Relaxed structures from a DFT study of B on Al's site in Al8SbAs7 (F-43m)

They can include metastable forms and reference structures, such as a clean host or a free molecule. Learned potentials proposed many of the starting structures, and made any amorphous part.

A periodic cell (Al31As28BSb4), relaxed in r2SCAN with forces of up to 0.11 eV/Å left:
64
Lattice="0 11.485 0 -11.485 0 0 0 0 11.485" pbc="T T T"
As -5.742 0 0
As -2.87 2.865 0.004
Sb -5.778 5.708 0.01
As -0.001 5.744 0
As -8.621 8.616 0.003
Sb -11.34 0.146 0.144
As -8.78 2.705 0.183
Al -4.315 1.432 1.434
Al -1.378 4.255 1.42
Al -10.055 7.172 1.434
Al -7.231 10.108 1.42
B -10.011 1.475 1.486
Al -7.291 4.197 1.51
Al -4.257 7.229 1.486
Al -1.454 10.032 1.483
As -8.773 0.18 2.708
As -11.306 2.712 2.708
As -2.869 0.006 2.865
As -5.732 2.877 2.874
As -2.846 5.716 2.86
As -8.609 5.756 2.875
As -11.481 8.618 2.865
As -5.77 8.64 2.859
Al -7.288 1.512 4.197
Al -9.975 4.198 4.196
Al -1.491 7.232 4.244
Al -4.254 9.995 4.244
Al -1.378 1.424 4.259
Al -4.302 4.312 4.311
Al -7.173 7.185 4.312
Al -10.062 10.108 4.258
As -11.484 0.003 5.742
Sb -5.779 0.007 5.707
As -2.847 2.862 5.714
Sb -11.478 5.708 5.707
As -5.742 5.744 5.742
As -8.625 8.639 5.714
As -2.873 8.613 5.742
As -8.61 2.877 5.753
Al -10.053 1.433 7.174
Al -4.259 1.485 7.229
Al -1.492 4.246 7.232
Al -7.175 4.311 7.184
Al -10.001 7.228 7.229
Al -4.312 7.173 7.173
Al -7.24 9.994 7.232
Al -1.434 10.054 7.172
As -8.619 0.005 8.615
As -11.481 2.868 8.615
As -5.771 2.861 8.64
As -8.625 5.714 8.64
As -2.874 5.743 8.611
As -5.742 8.611 8.611
As -0.005 8.634 8.631
As -2.853 11.483 8.632
Al -1.452 1.487 10.034
Al -4.254 4.245 9.996
Al -7.241 7.231 9.995
Al -9.999 10.033 10.033
Al -7.232 1.419 10.112
Al -10.066 4.254 10.112
Al -1.434 7.172 10.051
Al -4.314 10.052 10.05
As -2.853 8.633 11.479

A periodic cell (Al31As28BSb4, charge -2), relaxed in r2SCAN with forces of up to 0.18 eV/Å left:
64
Lattice="0 11.485 0 -11.485 0 0 0 0 11.485" pbc="T T T"
As -8.792 2.692 0.081
Sb -5.89 5.596 0.141
Sb -11.306 0.179 0.151
Al -4.27 1.433 1.433
Al -1.373 4.251 1.416
Al -10.053 7.216 1.434
Al -1.437 10.05 1.368
Al -7.235 10.111 1.415
Al -4.299 7.187 1.464
Al -7.485 4.001 1.698
B -9.268 2.217 2.18
As -8.699 0.172 2.745
As -11.311 2.787 2.745
As -2.833 5.729 2.846
As -5.756 8.652 2.847
As -0.016 8.652 2.843
As -2.833 11.47 2.843
As -5.65 2.868 2.893
As -8.618 5.836 2.894
Al -7.337 1.61 4.135
Al -9.877 4.15 4.137
Al -1.354 1.44 4.232
Al -1.462 7.229 4.242
Al -4.256 10.025 4.242
Al -10.046 10.13 4.232
Al -4.265 4.32 4.315
Al -7.164 7.221 4.316
As -11.473 0.013 5.738
Sb -5.8 0.053 5.682
As -2.829 2.86 5.715
Sb -11.435 5.685 5.684
As -5.74 5.745 5.745
As -2.879 8.607 5.725
As -8.626 8.656 5.715
As -8.595 2.89 5.802
Al -10.044 1.441 7.198
Al -4.267 1.485 7.211
Al -7.169 4.316 7.218
Al -1.478 4.255 7.225
Al -10.001 7.218 7.211
Al -4.31 7.175 7.18
Al -7.229 10.007 7.224
Al -1.44 10.045 7.157
As -0.028 2.85 8.623
As -2.894 5.726 8.62
As -5.759 8.592 8.62
As -0.017 8.601 8.593
As -8.634 11.457 8.622
As -2.885 11.468 8.592
As -5.763 2.857 8.652
As -8.629 5.724 8.651
Al -1.444 1.384 10.037
Al -4.295 4.263 10.047
Al -7.222 7.19 10.047
Al -1.451 7.168 10.039
Al -10.101 10.042 10.036
Al -4.317 10.035 10.039
Al -7.24 1.405 10.097
Al -10.079 4.245 10.097
As -5.73 0.006 11.482
As -2.847 2.856 11.456
As -11.48 5.756 11.481
As -8.63 8.638 11.455
As -2.894 8.591 11.473

A periodic cell (Al31As28BSb4), relaxed in r2SCAN with forces of up to 0.11 eV/Å left:
64
Lattice="0 11.485 0 -11.485 0 0 0 0 11.485" pbc="T T T"
Al -4.309 1.431 1.428
Al -1.432 4.315 1.421
Al -10.052 7.175 1.428
Al -7.17 10.053 1.421
Al -9.989 1.495 1.485
Al -7.232 4.252 1.492
Al -4.247 7.237 1.49
Al -1.495 9.989 1.492
As -5.73 2.898 2.891
As -0.001 2.873 2.863
As -2.867 5.743 2.867
As -8.584 5.754 2.892
As -5.743 8.617 2.867
As -0.022 8.607 2.895
As -8.61 11.482 2.863
As -2.876 11.46 2.896
Al -7.233 1.498 4.245
Al -9.986 4.252 4.244
Al -1.432 1.428 4.307
Al -1.547 7.226 4.306
Al -4.258 9.937 4.306
Al -10.056 10.053 4.308
Al -4.296 4.364 4.357
Al -7.118 7.188 4.359
Sb -5.737 0.009 5.738
As -8.586 2.899 5.747
As -2.867 2.877 5.732
Sb -11.475 5.747 5.738
As -8.607 8.617 5.732
As -0.024 11.461 5.745
As -5.575 5.907 5.898
As -3.037 8.447 5.909
Al -10.052 1.431 7.172
Al -4.244 1.498 7.232
Al -1.544 4.311 7.22
Al -7.12 4.364 7.178
Al -9.985 7.238 7.232
B -4.316 7.169 7.175
Al -7.173 9.94 7.218
Al -1.484 9.999 7.179
As -3.03 5.911 8.444
As -5.573 8.455 8.447
As -5.742 2.877 8.607
As -0.022 2.9 8.601
As -8.607 5.742 8.607
As -0.001 8.615 8.605
As -8.583 11.46 8.601
As -2.868 11.482 8.605
Al -4.255 4.308 9.935
Al -7.176 7.228 9.935
Al -7.169 1.427 10.044
Al -1.492 1.496 9.986
Al -10.057 4.315 10.045
Al -1.482 7.187 9.994
Al -9.989 9.993 9.987
Al -4.296 10.002 9.995
Sb 0 0.001 11.484
As -8.61 2.874 11.471
As -2.876 2.9 11.455
Sb -5.739 5.745 11.483
As -0.023 5.752 11.454
As -8.584 8.608 11.454
As -2.87 8.613 11.473
As -5.732 11.461 11.453

A periodic cell (Al31As28BSb4, charge -2), relaxed in r2SCAN with forces of up to 0.20 eV/Å left:
64
Lattice="0 11.485 0 -11.485 0 0 0 0 11.485" pbc="T T T"
As -2.853 8.633 0.025
Sb -0.011 11.474 0.006
Al -4.313 1.427 1.435
Al -1.439 4.322 1.429
Al -10.058 7.172 1.435
Al -7.163 10.046 1.429
Al -9.995 1.49 1.486
Al -7.249 4.236 1.466
Al -4.242 7.244 1.508
Al -1.499 9.986 1.544
As -5.762 2.849 2.847
As -8.636 5.724 2.847
As -0.024 2.858 2.859
As -2.884 5.721 2.881
As -5.764 8.602 2.882
As -0.034 8.588 2.928
As -8.627 11.462 2.859
As -2.898 11.451 2.928
Al -7.248 1.469 4.238
Al -10.017 4.237 4.238
Al -1.452 1.426 4.321
Al -4.406 4.327 4.313
Al -7.159 7.08 4.313
Al -1.582 7.214 4.338
Al -4.271 9.903 4.339
Al -10.059 10.035 4.322
As -8.632 2.854 5.721
As -2.902 2.883 5.703
As -8.603 8.583 5.702
Sb -0.015 5.723 5.768
As -5.685 5.801 5.768
Sb -5.763 11.471 5.767
As -0.013 11.473 5.759
As -2.961 8.524 5.963
Al -7.148 4.338 7.069
Al -10.053 1.431 7.18
Al -4.249 1.515 7.239
Al -9.971 7.236 7.239
Al -1.465 10.021 7.232
Al -1.605 4.287 7.256
Al -7.199 9.88 7.256
B -3.754 7.731 7.753
As -2.929 5.981 8.537
As -5.505 8.556 8.536
As -2.855 0.041 8.624
As -5.757 2.907 8.584
As -0.012 2.905 8.594
As -8.578 5.729 8.584
As -11.445 8.63 8.624
As -8.58 11.472 8.595
Al -4.223 4.321 9.902
Al -7.164 7.262 9.903
Al -7.159 1.441 10.029
Al -1.484 1.53 9.994
Al -10.044 4.327 10.029
Al -1.452 7.242 10.027
Al -9.956 10.001 9.994
Al -4.244 10.034 10.027
As -8.625 2.86 11.452
As -2.878 2.91 11.468
Sb -5.737 5.748 11.472
As -0.005 5.762 11.464
As -8.575 8.607 11.467
As -5.724 11.48 11.464

A periodic cell (Al63As56BSb8), relaxed in r2SCAN:
128
Lattice="-11.485 0 11.485 0 11.485 11.485 -11.485 11.485 0" pbc="T T T"
As -2.864 2.864 0.007
As -8.62 8.619 0.007
As -2.868 0.006 2.863
As -5.737 2.869 2.87
As -8.617 5.748 2.87
As -2.845 5.705 2.86
As -11.478 8.619 2.866
As -5.78 8.64 2.859
Al -4.302 4.307 4.307
Al -7.179 7.183 4.307
Al -10.063 10.116 4.255
Al -12.856 12.904 4.256
Sb -5.744 -0.001 5.743
As -8.616 2.869 5.749
As -5.751 5.733 5.736
As -14.351 8.618 5.75
As -8.627 8.64 5.707
As -2.879 8.607 5.743
As -11.478 11.49 5.75
As -14.329 14.343 5.706
Al -7.18 4.307 7.184
Al -9.989 7.235 7.234
Al -4.319 7.167 7.167
Al -7.241 9.99 7.227
Al -12.913 10.057 7.175
Al -10.047 12.924 7.176
Al -15.735 12.984 7.234
Al -12.981 15.73 7.228
As -8.623 0.004 8.62
As -11.479 2.863 8.623
As -14.351 5.749 8.619
As -8.627 5.707 8.641
As -2.879 5.742 8.609
As -17.221 8.618 8.619
As -11.488 8.61 8.613
As -5.742 8.606 8.608
As -0.005 8.632 8.633
As -14.36 11.481 8.612
As -8.61 11.491 8.612
As -2.853 11.48 8.632
As -17.264 14.342 8.64
As -11.479 14.359 8.612
As -5.745 14.353 8.617
As -8.617 17.224 8.616
Al -7.241 7.228 9.989
Al -9.987 9.989 9.989
Al -4.31 10.049 10.048
Al -12.982 12.982 9.989
Al -15.744 15.728 9.99
Al -12.922 18.661 10.049
Al -10.061 4.257 10.115
Al -12.912 7.174 10.059
Al -15.796 10.057 10.058
Al -18.714 12.905 10.115
Al -7.174 12.916 10.054
Al -10.055 15.798 10.054
As -11.478 5.746 11.493
As -14.359 8.609 11.484
As -8.61 8.612 11.491
As -2.852 8.633 11.482
As -17.222 11.489 11.494
Sb -11.489 11.48 11.482
As -5.74 11.481 11.48
As -14.358 14.36 11.491
As -8.617 14.353 11.477
Sb -17.261 17.195 11.492
As -11.489 17.23 11.481
Sb -5.744 17.225 11.484
Sb -22.823 11.63 11.634
As -20.251 14.2 11.663
Al -12.856 4.256 12.909
Al -10.047 7.177 12.923
Al -18.717 10.116 12.908
Al -7.173 10.055 12.915
Al -15.794 12.924 12.923
Al -4.311 12.917 12.914
Al -12.916 15.798 12.915
Al -10.055 18.661 12.915
Al -15.738 7.234 12.983
Al -12.982 9.989 12.983
B -21.489 12.972 12.969
Al -9.994 12.977 12.977
Al -18.769 15.686 12.998
Al -7.24 15.731 12.979
Al -15.737 18.718 12.973
Al -12.935 21.52 12.972
As -20.258 11.665 14.199
As -22.792 14.2 14.205
As -11.479 8.611 14.36
As -5.744 8.617 14.353
As -14.358 11.49 14.36
As -8.616 11.475 14.354
As -17.214 14.363 14.365
As -11.495 14.354 14.354
As -20.09 17.24 14.365
As -14.353 17.225 14.354
Al -12.981 7.228 15.729
Al -15.744 9.99 15.729
Al -18.77 12.996 15.685
Al -7.24 12.978 15.731
Al -21.458 15.686 15.687
Al -9.992 15.731 15.731
Al -12.976 18.729 15.731
Al -15.726 21.479 15.731
Al -10.055 10.055 15.796
Al -12.916 12.916 15.797
Al -15.791 15.802 15.802
Al -18.653 18.666 15.802
As -8.618 8.616 17.225
Sb -17.26 11.492 17.195
As -11.489 11.48 17.231
As -20.089 14.364 17.241
As -14.353 14.353 17.225
Sb -22.964 17.195 17.195
As -17.218 17.236 17.235
Sb -11.486 17.224 17.227
Al -12.922 10.049 18.66
Al -10.056 12.916 18.66
Al -15.738 12.975 18.717
Al -12.977 15.73 18.73
Al -18.652 15.803 18.664
Al -21.483 18.718 18.718
Al -15.789 18.667 18.666
Al -18.725 21.478 18.729
Al -12.936 12.967 21.52
Al -15.726 15.731 21.478
Al -18.724 18.728 21.478
Al -21.486 21.52 21.521

A periodic cell (Al31As28BSb4), relaxed in HSE06:
64
Lattice="0 11.485 0 -11.485 0 0 0 0 11.485" pbc="T T T"
As -2.875 2.87 0.002
Sb -5.776 5.71 0.016
As -8.616 8.611 0.002
As -2.852 8.633 0
Sb -11.334 0.152 0.145
As -8.786 2.701 0.185
Al -4.313 1.432 1.435
Al -1.371 4.249 1.417
Al -10.055 7.174 1.435
Al -7.237 10.115 1.416
B -10.014 1.472 1.489
Al -7.295 4.191 1.511
Al -4.254 7.233 1.497
Al -1.451 10.036 1.485
As -8.772 0.182 2.709
As -11.303 2.715 2.709
As -2.87 0.004 2.869
As -5.729 2.878 2.875
As -2.841 5.704 2.851
As -8.609 5.756 2.873
As -11.483 8.616 2.869
As -5.782 8.645 2.851
Al -7.291 1.515 4.196
Al -9.97 4.196 4.197
Al -1.498 7.229 4.241
Al -4.258 9.988 4.241
Al -1.372 1.423 4.25
Al -4.298 4.312 4.311
Al -7.175 7.187 4.311
Al -10.063 10.114 4.251
Sb -5.777 0.012 5.708
As -0.001 0.001 5.742
As -2.841 2.854 5.704
Sb -11.476 5.708 5.707
As -5.744 5.742 5.74
As -8.632 8.645 5.704
As -2.872 8.614 5.746
As -8.607 2.878 5.758
Al -10.053 1.432 7.174
Al -4.253 1.492 7.231
Al -1.497 4.242 7.231
Al -7.173 4.314 7.191
Al -9.995 7.232 7.23
Al -4.314 7.172 7.173
Al -7.244 9.989 7.23
Al -1.432 10.053 7.178
As -8.617 0.006 8.614
As -2.852 0.001 8.633
As -5.78 2.849 8.642
As -11.481 2.869 8.614
As -8.637 5.708 8.642
As -2.872 5.747 8.613
As -5.739 8.614 8.612
As 0.001 8.634 8.633
Al -1.452 1.491 10.036
Al -4.26 4.243 9.987
Al -7.242 7.227 9.988
Al -9.995 10.034 10.036
Al -7.24 1.421 10.118
Al -10.066 4.246 10.117
Al -1.433 7.177 10.053
Al -4.309 10.052 10.053
As -5.741 0.003 11.483
As -11.483 5.745 11.483

A periodic cell (Al31As28BSb4, charge -2), relaxed in HSE06 with forces of up to 0.22 eV/Å left:
64
Lattice="0 11.485 0 -11.485 0 0 0 0 11.485" pbc="T T T"
As -8.851 2.635 0.037
Sb -11.307 0.179 0.171
Sb -5.941 5.543 0.194
Al -1.447 10.038 1.343
Al -4.263 1.435 1.431
Al -1.347 4.25 1.41
Al -10.05 7.221 1.431
Al -7.235 10.138 1.409
Al -4.325 7.159 1.45
Al -7.607 3.878 1.781
B -9.262 2.222 2.111
As -8.678 0.245 2.745
As -11.24 2.808 2.745
As -2.821 5.727 2.836
As -5.759 8.663 2.836
As -0.012 8.665 2.829
As -2.821 11.472 2.83
As -5.655 2.855 2.894
As -8.63 5.83 2.895
Al -1.327 1.441 4.207
Al -7.26 1.56 4.204
Al -9.927 4.227 4.206
Al -1.46 7.244 4.227
Al -4.243 10.025 4.227
Al -10.044 10.159 4.207
Al -4.262 4.319 4.298
Al -7.166 7.223 4.298
As -11.47 0.015 5.731
Sb -5.759 0.02 5.729
As -2.819 2.855 5.69
Sb -11.467 5.729 5.73
As -5.738 5.747 5.722
As -2.878 8.608 5.718
As -8.63 8.667 5.69
As -8.586 2.901 5.783
Al -1.437 10.048 7.148
Al -10.037 1.448 7.187
Al -4.239 1.494 7.226
Al -1.501 4.248 7.23
Al -7.162 4.324 7.21
Al -9.99 7.247 7.226
Al -4.315 7.171 7.173
Al -7.237 9.985 7.23
As -5.753 2.865 8.649
As -0.03 2.854 8.611
As -2.915 5.717 8.626
As -5.769 8.571 8.626
As -0.019 8.617 8.606
As -8.631 11.456 8.611
As -2.868 11.466 8.605
As -8.621 5.732 8.65
Al -1.427 1.385 10.044
Al -1.46 7.163 10.03
Al -4.322 10.025 10.03
Al -10.1 10.059 10.045
Al -7.236 1.406 10.086
Al -10.08 4.25 10.086
Al -4.318 4.275 10.082
Al -7.21 7.168 10.083
As -5.721 0.01 11.472
As -2.837 2.857 11.46
As -11.475 5.764 11.472
As -8.629 8.648 11.46
As -2.915 8.571 11.467

A periodic cell (Al31As28BSb4), relaxed in DD-RSH-CAM:
64
Lattice="0 11.485 0 -11.485 0 0 0 0 11.485" pbc="T T T"
As -5.743 0.002 -0.001
As -2.871 2.867 0.003
Sb -5.777 5.709 0.012
As 0.001 5.743 -0.001
As -8.619 8.615 0.003
Sb -11.336 0.15 0.147
As -8.784 2.702 0.184
Al -4.314 1.432 1.435
Al -1.373 4.252 1.421
Al -10.054 7.173 1.435
Al -7.235 10.113 1.421
B -10.014 1.472 1.487
Al -7.292 4.194 1.508
Al -4.257 7.229 1.49
Al -1.451 10.035 1.482
As -8.773 0.182 2.708
As -11.304 2.713 2.707
As -2.868 0.005 2.867
As -5.732 2.877 2.874
As -2.844 5.711 2.855
As -8.609 5.754 2.874
As -11.481 8.618 2.866
As -5.775 8.643 2.855
Al -7.289 1.511 4.198
Al -9.976 4.197 4.198
Al -1.493 7.229 4.243
Al -4.257 9.993 4.243
Al -1.375 1.426 4.254
Al -4.3 4.311 4.311
Al -7.175 7.186 4.311
Al -10.06 10.111 4.254
Sb -5.778 0.01 5.707
As 0.001 0.002 5.74
As -2.844 2.858 5.71
Sb -11.476 5.708 5.707
As -5.743 5.743 5.741
As -8.628 8.642 5.71
As -2.873 8.613 5.742
As -8.609 2.877 5.754
Al -10.054 1.432 7.174
Al -4.257 1.486 7.229
Al -1.493 4.245 7.23
Al -7.174 4.312 7.188
Al -10 7.229 7.229
Al -4.313 7.173 7.173
Al -7.241 9.993 7.23
Al -1.433 10.053 7.174
As -8.618 0.006 8.615
As -11.481 2.868 8.615
As -5.775 2.855 8.641
As -8.631 5.711 8.641
As -2.874 5.744 8.611
As -5.742 8.612 8.611
As -0.003 8.635 8.633
As -2.852 11.484 8.633
Al -1.45 1.486 10.037
Al -4.258 4.245 9.993
Al -7.242 7.228 9.993
Al -10 10.036 10.037
Al -7.237 1.423 10.115
Al -10.063 4.249 10.116
Al -1.434 7.173 10.052
Al -4.313 10.052 10.052
As -2.853 8.633 11.481

A periodic cell (Al31As28BSb4, charge -2), relaxed in DD-RSH-CAM with forces of up to 0.11 eV/Å left:
64
Lattice="0 11.485 0 -11.485 0 0 0 0 11.485" pbc="T T T"
As -8.856 2.629 0.005
Sb -11.305 0.181 0.177
Sb -5.964 5.522 0.213
Al -1.449 10.037 1.342
Al -4.264 1.437 1.43
Al -1.346 4.252 1.411
Al -10.048 7.221 1.43
Al -4.335 7.15 1.443
Al -7.233 10.139 1.41
Al -7.629 3.857 1.797
B -9.261 2.223 2.086
As -8.668 0.252 2.745
As -11.233 2.818 2.745
As -2.821 5.731 2.834
As -5.754 8.664 2.834
As -0.013 8.665 2.829
As -2.82 11.473 2.829
As -5.652 2.852 2.901
As -8.633 5.833 2.902
Al -1.324 1.446 4.202
Al -7.24 1.547 4.223
Al -9.94 4.246 4.225
Al -1.46 7.244 4.229
Al -4.242 10.026 4.229
Al -10.04 10.161 4.202
Al -4.261 4.323 4.298
Al -7.162 7.224 4.298
As -11.467 0.019 5.726
Sb -5.754 0.005 5.743
As -2.82 2.857 5.688
Sb -11.482 5.732 5.743
As -5.736 5.749 5.725
As -2.876 8.609 5.719
As -8.629 8.665 5.688
As -8.584 2.902 5.777
Al -1.433 10.052 7.146
Al -10.036 1.45 7.183
Al -4.237 1.494 7.223
Al -1.51 4.246 7.235
Al -7.161 4.324 7.207
Al -9.992 7.248 7.223
Al -4.314 7.172 7.174
Al -7.239 9.976 7.235
As -5.748 2.868 8.645
As -0.033 2.853 8.607
As -8.618 5.737 8.645
As -2.919 5.718 8.632
As -5.767 8.567 8.632
As -0.017 8.62 8.604
As -8.632 11.453 8.607
As -2.865 11.469 8.604
Al -1.425 1.385 10.048
Al -1.458 7.166 10.03
Al -4.32 10.027 10.03
Al -10.1 10.061 10.048
Al -7.23 1.402 10.073
Al -10.083 4.255 10.073
Al -4.327 4.282 10.09
Al -7.203 7.158 10.09
As -5.721 0.013 11.469
As -2.837 2.862 11.457
As -11.473 5.765 11.469
As -8.624 8.648 11.457
As -2.917 8.568 11.467
